An O atom (bonded to 2 In and 1 Zn at 1.97 to 2.15 Å) in amorphous InGaZnO4 with a low mass density of 4.75 g cm⁻³ (defect-free, quenched sample 3) was studied in r2SCAN meta-GGA (remark: such values missed their lab check; a learned potential made the glass), where its quadrupole coupling C_Q of ¹⁷O equals 6.44 MHz and its field-gradient asymmetry η equals 0.55.
the reaction CHCHCHCCCHO* + O* → CHCHCHCCCO* + OH* on Ru(10-11) was studied in rev-vdW-DF2, where its C-H distance in the transition state (breaking bond) equals 1.49 Å, its H-O distance in the transition state (forming bond) equals 1.21 Å, its magnitude of the transition state's imaginary frequency (rigid slab) equals 1558 cm-1, its net Bader charge on the adsorbate in the transition state equals -1.96 e and its zero-point correction to the forward barrier equals -0.18 eV.
Within r2SCAN+rVV10, the reaction Mo(CO)6 → Mo(CO)5* + CO at a full inhibitor layer of benzotriazole (bound by benzotriazole + OH* → C6H4N3* + H2O; 2.1 per nm²) on amorphous SiO2 with 4.1 OH per nm² (1.45 nm² cell) (remark: not checked against measurements; one patch of a glass that a learned potential made; the slab has a lower form) is found to have a transition-state energy (relative to the separated reactants) of 0.66 eV, an activation barrier (from the adsorbed state) of 1.35 eV, a shift of the transition-state energy by the inhibitor (inhibited less uninhibited surface, each at its best site) of 0.29 eV, a reaction energy (from the separated reactants to the adsorbed products) of 0.27 eV and a reaction energy (from the separated reactants to the separated products) of 0.50 eV.
The reaction Ru(dmpd)2 → C14H21Ru* + H* (by C-H scission; Ru(dmpd)2 = bis(2,4-dimethylpentadienyl)ruthenium) on bare Mo(110) (1.12 nm² cell) was studied in r2SCAN+rVV10 (remark: not checked against measurements), where its reaction energy (from the separated reactants to the adsorbed products, with the surface annealed) equals -6.17 eV.